Calculated properties

HSE06 ΔSCF on r2SCAN+rVV10 geometries predicts that an Al atom (bonded to 3 H and N, and to O of the surface) of intact adsorbed AlH3(NEtMe2) on hydroxylated α-Al2O3(0001) surface with 15.3 bridging OH groups per nm² (adsorbed at an areal density of 0.73/nm²) (remark: its lab check passed, but had no case like this) has a binding energy offset of the aluminum 2p3/2 photoemission peak from the substrate's own peak of -0.11 eV.